{"compound": "Zr2Fe5B4 (zirconium iron boride)", "space_group": "Fmmm", "method": "DFT (r2SCAN)", "imaginary part of the dielectric constant due to interband transitions at 0.5 eV": 63, "imaginary part of the dielectric constant due to interband transitions at 0.75 eV": 43, "imaginary part of the dielectric constant due to interband transitions at 1 eV": 31, "imaginary part of the dielectric constant due to interband transitions at 1.25 eV": 24, "imaginary part of the dielectric constant due to interband transitions at 1.5 eV": 24, "imaginary part of the dielectric constant due to interband transitions at 2 eV": 21}
{"compound": "Y8GeAs3Te3", "space_group": "R-3m", "method": "r2SCAN+rVV10", "imaginary part of the dielectric constant due to interband transitions at 0.5 eV": 33, "imaginary part of the dielectric constant due to interband transitions at 0.75 eV": 14, "imaginary part of the dielectric constant due to interband transitions at 1 eV": 7.0, "imaginary part of the dielectric constant due to interband transitions at 1.25 eV": 4.8, "imaginary part of the dielectric constant due to interband transitions at 1.5 eV": 5.3, "imaginary part of the dielectric constant due to interband transitions at 2 eV": 6.3}
{"compound": "Ti2SnP (titanium tin phosphide)", "space_group": "R3m", "method": "DFT (r2SCAN)", "imaginary part of the dielectric constant due to interband transitions at 3 eV": 19, "imaginary part of the dielectric constant due to interband transitions at 5 eV": 10}
{"compound": "intermetallic Sc2VRu3", "space_group": "Cmmm", "method": "DFT (r2SCAN)", "imaginary part of the dielectric constant due to interband transitions at 3 eV": 21, "imaginary part of the dielectric constant due to interband transitions at 5 eV": 14}
{"compound": "Sr5Ge7 (strontium germanide)", "space_group": "P-62m", "method": "DFT (r2SCAN)", "imaginary part of the dielectric constant due to interband transitions at 3 eV": 15, "imaginary part of the dielectric constant due to interband transitions at 5 eV": 6.6}
{"compound": "Lu3Pt4", "space_group": "R-3", "method": "DFT (r2SCAN)", "imaginary part of the dielectric constant due to interband transitions at 3 eV": 12, "imaginary part of the dielectric constant due to interband transitions at 5 eV": 7.4}
{"compound": "intermetallic ZrIn", "space_group": "I4_1/amd", "method": "DFT (r2SCAN)", "imaginary part of the dielectric constant due to interband transitions at 0.5 eV": 40, "imaginary part of the dielectric constant due to interband transitions at 0.75 eV": 31, "imaginary part of the dielectric constant due to interband transitions at 1 eV": 31, "imaginary part of the dielectric constant due to interband transitions at 1.25 eV": 28, "imaginary part of the dielectric constant due to interband transitions at 1.5 eV": 26, "imaginary part of the dielectric constant due to interband transitions at 2 eV": 19}
{"compound": "Pt2AuZn2", "space_group": "P4/mbm", "method": "DFT (r2SCAN)", "imaginary part of the dielectric constant due to interband transitions at 0.5 eV": 51, "imaginary part of the dielectric constant due to interband transitions at 0.75 eV": 32, "imaginary part of the dielectric constant due to interband transitions at 1 eV": 28, "imaginary part of the dielectric constant due to interband transitions at 1.25 eV": 19, "imaginary part of the dielectric constant due to interband transitions at 1.5 eV": 17, "imaginary part of the dielectric constant due to interband transitions at 2 eV": 14}
{"compound": "Sr3Al2Ge2 (strontium aluminum germanide)", "space_group": "C2/m", "method": "DFT (r2SCAN)", "imaginary part of the dielectric constant due to interband transitions at 3 eV": 12, "imaginary part of the dielectric constant due to interband transitions at 5 eV": 5.5}
{"compound": "intermetallic Fe2MnAl", "space_group": "Immm", "method": "DFT (r2SCAN)", "imaginary part of the dielectric constant due to interband transitions at 3 eV": 15, "imaginary part of the dielectric constant due to interband transitions at 5 eV": 7.3}
{"compound": "intermetallic PdCu2Au", "space_group": "I4/mmm", "method": "DFT (r2SCAN)", "imaginary part of the dielectric constant due to interband transitions at 3 eV": 9.2, "imaginary part of the dielectric constant due to interband transitions at 5 eV": 5.6}
{"compound": "intermetallic NbW2Ir3", "space_group": "P4/mmm", "method": "DFT (r2SCAN)", "imaginary part of the dielectric constant due to interband transitions at 0.5 eV": 45, "imaginary part of the dielectric constant due to interband transitions at 0.75 eV": 16, "imaginary part of the dielectric constant due to interband transitions at 1 eV": 15, "imaginary part of the dielectric constant due to interband transitions at 1.25 eV": 18, "imaginary part of the dielectric constant due to interband transitions at 1.5 eV": 21, "imaginary part of the dielectric constant due to interband transitions at 2 eV": 29}
{"compound": "intermetallic ScHf4Ti", "space_group": "C2", "method": "DFT (r2SCAN)", "imaginary part of the dielectric constant due to interband transitions at 3 eV": 17, "imaginary part of the dielectric constant due to interband transitions at 5 eV": 7.1}
{"compound": "intermetallic Ca3La3Pd4", "space_group": "Amm2", "method": "DFT (r2SCAN)", "imaginary part of the dielectric constant due to interband transitions at 0.5 eV": 78, "imaginary part of the dielectric constant due to interband transitions at 0.75 eV": 39, "imaginary part of the dielectric constant due to interband transitions at 1 eV": 37, "imaginary part of the dielectric constant due to interband transitions at 1.25 eV": 30, "imaginary part of the dielectric constant due to interband transitions at 1.5 eV": 21, "imaginary part of the dielectric constant due to interband transitions at 2 eV": 15}
{"compound": "intermetallic Y5Pd4Pt", "space_group": "P4/mmm", "method": "DFT (r2SCAN)", "imaginary part of the dielectric constant due to interband transitions at 0.5 eV": 6.4, "imaginary part of the dielectric constant due to interband transitions at 0.75 eV": 3.2, "imaginary part of the dielectric constant due to interband transitions at 1 eV": 3.6, "imaginary part of the dielectric constant due to interband transitions at 1.25 eV": 8.1, "imaginary part of the dielectric constant due to interband transitions at 1.5 eV": 12, "imaginary part of the dielectric constant due to interband transitions at 2 eV": 8.1}
{"compound": "ordered LaGe0.5Si1.5", "space_group": "Imm2", "method": "DFT (r2SCAN)", "imaginary part of the dielectric constant due to interband transitions at 3 eV": 15, "imaginary part of the dielectric constant due to interband transitions at 5 eV": 7.9}